DFT results

formula; case; theory; remark; result
Ga dangling bond with three N back-bonds plus an added S atom near the interface between Si₃N₄ and the polar faces of GaN; 0.6 Å inside GaN from interface 1, Si₃N₄/GaN on the (0001) Ga face; r2SCAN; "one site in one model; the site was built around H, so may be tight; a lower structure may be missing; the passivant also bonds to other atoms; its rebonding leaves an atom further out short of a bond; not checked against measurements"; "sulfur binding energy (positive when bound, relative to the free atom) for a charge-conserving reaction at q = +1 2.33 eV; binding energy with respect to free atomic sulfur (positive if favorable) for a Fermi level at the GaN valence band edge 2.70 eV; S binding energy E_b (free-atom reference, positive if bound, E_F at GaN midgap) 2.33 eV"
V_O–S pair near the Al₂O₃/GaN(0001) heterointerface; 0.8 Å deep in a-Al₂O₃ on Ga-face GaN (0001), interface 1; HSE06; "one site in one model; a lower structure may be missing; not checked against measurements"; S binding energy E_b (free-atom reference, positive if bound, E_F at GaN midgap) 3.61 eV